crystal	symmetry	system	functional	remark	result	experimental value
PdPtTe2	Pmmm	Ag at the Pd position (AgPd), 12.5% Ag doping	PBEsol	-	density of electronic states g(E) within roughly 0.4 eV on either side of the Fermi level 0.244 states/eV per atom	-
willemite-II silicon nitride	-	C at the N position (CN), 6.25% C doping	PBE	-	net spin magnetisation per cell 1 μB; highest spin moment of any atom 0.222 μB	-
δ-tungsten mononitride	P-6m2	-	PBEsol	-	density of electronic states g(E) within roughly 0.2 eV on either side of the Fermi level 0.499 states/eV per atom; average vF 7.244 10⁵ m/s	-
δ-Pd2Al3	-	-	PBEsol	-	density of electronic states g(E) within roughly 0.4 eV on either side of the Fermi level 0.242 states/eV per atom	-
Mo2SeTe3	P3m1	Bi at the Se position (BiSe), site fraction 1/4	PBE+D3(BJ)	-	calculated energy separation between the highest filled and lowest empty states 0.000 eV	-
ZnTiO3	Pna21	-	PBE+U	doubtful	effective mass of electrons 1.96 mₑ	-
BaSrNb2O6	Fm-3m	neutral O vacancy (VO), periodic cell with 30 atoms	PBE	-	density of electronic states g(E) within roughly 0.4 eV on either side of the Fermi level 0.327 states/eV per atom	-
HfTiN2	P4/mmm	-	SevenNet-l3i5 (machine-learned potential)	-	isotropic shear modulus μ (Hill approximation) 131.9 GPa; E_Hill 340.9 GPa; enthalpy of mixing ΔH_mix from the Fm-3m end members TiN and HfN 31.67 meV atom⁻¹; Poisson's ratio (Hill) 0.292; longitudinal wave velocity of the polycrystalline aggregate 6.769 km/s; isotropic aggregate VS 3.668 km/s	-
zinc oxide (ZnO)	-	Mg at the Zn position (MgZn), site fraction 1/18	RPBE	-	calculated largest Eg near the Fermi energy 1.289 eV; calculated energy separation between the highest filled and lowest empty states 1.289 eV	undoped ZnO (wurtzite, P63mc): band gap = 3.4 eV (300 K)
CeFeSi	P4/nmm	-	PBEsol	doubtful	density of electronic states g(E) within roughly 0.2 eV on either side of the Fermi level 1.312 states/eV per atom; spin polarisation in the vicinity of the Fermi level 21.75 %	-
ZrHfO4	Cmmm	-	PBEsol	-	average volume per atom 12.5 Å³/atom	-
rhombohedral aluminum carbide	-	(11-20)-oriented surface, slab thickness = 8.4 Å	PBE+D3(BJ)	-	calculated Eg^dir 1.149 eV	-
Fe5Co2	C2/m	-	PBEsol	doubtful	density of electronic states g(E) within roughly 0.2 eV on either side of the Fermi level 0.753 states/eV per atom; spin polarisation in the vicinity of the Fermi level -29.77 %	-
HfGa2	I4_1/amd	(001)-oriented surface, slab thickness = 12.6 Å	PET-OMAD-S (machine-learned potential)	-	surface energy per unit area 1.36 J m⁻²	-
AlIn2F9	P-3m1	-	PET-MAD-S 1.6 (machine-learned potential)	-	isotropic shear modulus μ (Hill approximation) 45.25 GPa; E_Hill 119.2 GPa; maximum zone-centre vibrational frequency of the computational cell 700.1 cm-1; Poisson's ratio (Hill) 0.316; longitudinal wave velocity of the polycrystalline aggregate 6.638 km/s; isotropic aggregate VS 3.440 km/s	-
SnGe2N4	Imma	Si at the N position (SiN) (next to 3 Ge and 1 Sn), site fraction 1/16	PBEsol	-	lattice parameter a 6.005 angstrom; lattice constant b 6.208 angstrom; c-axis lattice parameter 8.917 angstrom; average bond length at the dopant site (4 nearest neighbors) 2.111 angstrom; relative change in mean atomic volume 7.269 %	-